Computed values

LiLa2ReO6 (P21/c), neutral O vacancy (site 2 of 3), 40-atom cell, from the pure elements; r²SCAN+D3(BJ) (remark: doubtful: it includes the strain energy of another functional's geometry); formation energy E_f: 5.18 eV
tetragonal CoPd5As (P4/mmm, #123), V_Pd (q = 0) (11-fold site), 28-atom host supercell; GGA-PBEsol; electronic density of states near the Fermi level (within about 0.4 eV): 0.839 states/eV per atom; total magnetization of the cell: 0.060 Bohr magnetons; largest atomic spin magnetic moment: 2.235 Bohr magnetons
tetragonal MgGa2SnN4 (I-42m, #121), vanadium substituting for Sn, sublattice concentration 1/4; TM; computed maximum gap around the Fermi energy: 1.577 eV; computed HOMO-LUMO gap: 0.000 eV
TaV2Ru (F-43m), (110) surface, 6.5 Å film; r²SCAN; E_surf: 2.95 J/m2
Si2CSn (P2/m); r²SCAN; electronic density of states near the Fermi level (within about 0.4 eV): 0.064 states/eV per atom
hexagonal V2AlN (P6_3/mmc, #194), Al_V (q = 0), pure-element reservoirs, 32-atom supercell; HSE (remark: doubtful: it includes the strain energy of another functional's geometry); formation energy E_f: 1.28 eV
hexagonal Bi2Si3O9 (P6_3/m, #176), Li_Bi, sublattice concentration 1/4; PBE0; computed maximum gap around the Fermi energy: 2.863 eV; computed HOMO-LUMO gap: 2.609 eV
tetragonal VMnIr2 (P4/mmm, #123), v_Mn (q = 0), 32-atom host supercell; r²SCAN (remark: doubtful: the cell, or its vacuum, may be too small for this result); largest atomic spin magnetic moment: 3.448 Bohr magnetons
tetragonal CaPdAgSi2(100) (I-4m2, #119), 10.5 Å thick film; LDA; electron work function: 4.34 eV
orthorhombic Cr2NiB2 (Immm, #71), Co_Ni, sublattice concentration 1/7; HSE; electronic density of states near the Fermi level (within about 0.4 eV): 0.351 states/eV per atom
cubic Ra2LuMoO6 (Fm-3m, #225); r²SCAN; electronic density of states near the Fermi level (within about 0.2 eV): 0.399 states/eV per atom
rhombohedral Mg4Rh2AuCu (R-3m, #166), Rh_Cu (q = 0), pure-element reservoirs, 32-atom supercell; r²SCAN+SOC (remark: doubtful: it includes the strain energy of another functional's geometry); formation energy E_f: -1.19 eV
cubic PdNiZnIn (F-43m, #216); GAM (remark: without LO-TO splitting); highest optical phonon frequency at Γ: 196 cm⁻¹
tetragonal HfTiNi2Ge4 (P4mm, #99); r²SCAN; electronic density of states near the Fermi level (within about 0.4 eV): 0.639 states/eV per atom
monoclinic Y2HfO5 (C2/c, #15), V_Y (q = 0), 32-atom host supercell; mTASK; total magnetization of the cell: 3 Bohr magnetons; largest atomic spin magnetic moment: 0.747 Bohr magnetons
tetragonal Zr6Co4AgAu (I4/mmm, #139); LDA; transverse elastic wave velocity in the polycrystal: 1.985 km s⁻¹; Debye temperature from elastic constants: 264.1 K